Formula; Case; Functional; Remark; Smallest-magnitude principal value of the ¹³⁹La hyperfine tensor [MHz]; ¹³⁹La A-tensor principal component (intermediate in magnitude) [MHz]; Principal ¹³⁹La hyperfine coupling of largest magnitude [MHz]
A-lanthana; substitutional Al on the La site, charge +1, spin 1/2, about Cs symmetry, nucleus: La with 7 O at 2.34 to 2.80 Å, 2.8 Å from the atom with the most spin, mean of 2 alike; HSE; the isotropic part lacks core polarization; -9.07; -10.2; -12.7